beta-Li₃VO₄; r2SCAN shifted to the HSE06 gap; onset of direct absorption at 1 per μm 5.81 eV; theoretical onset above band gap 0.07 eV; onset of direct absorption at 10 per μm 5.83 eV; direct absorption at 589 nm 0.00 per μm; efficiency of an ideal solar cell 0.5 μm thick by direct absorption 0.0 %
TlLu₂F₇ [No. 65]; r2SCAN shifted to the HSE06 gap; onset of direct absorption at 1 per μm 6.83 eV; theoretical onset above band gap 0.31 eV; onset of direct absorption at 10 per μm 7.12 eV; direct absorption at 589 nm 0.00 per μm; efficiency of an ideal solar cell 0.5 μm thick by direct absorption 0.0 %
Cs₂FeO₄ [No. 62]; r2SCAN+U shifted to the HSE06 gap; onset of direct absorption at 1 per μm 3.53 eV; theoretical onset above band gap 0.03 eV; onset of direct absorption at 10 per μm 3.63 eV; direct absorption at 589 nm 0.00 per μm; efficiency of an ideal solar cell 0.5 μm thick by direct absorption 1.1 %
Cm₂(CN₂)₃ [No. 12]; r2SCAN shifted to the HSE06 gap; onset of direct absorption at 1 per μm 3.86 eV; theoretical onset above band gap 0.15 eV; onset of direct absorption at 10 per μm 4.41 eV; direct absorption at 589 nm 0.00 per μm; efficiency of an ideal solar cell 0.5 μm thick by direct absorption 0.1 %
FrMnVF₆ [No. 74]; r2SCAN+U shifted to the HSE06 gap; onset of direct absorption at 1 per μm 3.45 eV; theoretical onset above band gap 0.09 eV; onset of direct absorption at 10 per μm 6.91 eV; direct absorption at 589 nm 0.00 per μm; efficiency of an ideal solar cell 0.5 μm thick by direct absorption 1.0 %
Tl3ZnMn2F9 [P-3m1]; r2SCAN+U shifted to the HSE06 gap; onset of direct absorption at 1 per μm 5.00 eV; theoretical onset above band gap 0.46 eV; onset of direct absorption at 10 per μm 5.70 eV; direct absorption at 589 nm 0.00 per μm; efficiency of an ideal solar cell 0.5 μm thick by direct absorption 0.0 %
Na₂HPO₄·H₂O [No. 2]; r2SCAN shifted to the HSE06 gap; onset of direct absorption at 1 per μm 7.66 eV; theoretical onset above band gap 0.83 eV; onset of direct absorption at 10 per μm 8.50 eV; direct absorption at 589 nm 0.00 per μm; efficiency of an ideal solar cell 0.5 μm thick by direct absorption 0.0 %
Rb2KBi2Cl9 [P321]; r2SCAN shifted to the HSE06 gap + SOC; onset of direct absorption at 1 per μm 3.10 eV; theoretical onset above band gap 0.18 eV; onset of direct absorption at 10 per μm 3.27 eV; direct absorption at 589 nm 0.00 per μm; efficiency of an ideal solar cell 0.5 μm thick by direct absorption 3.2 %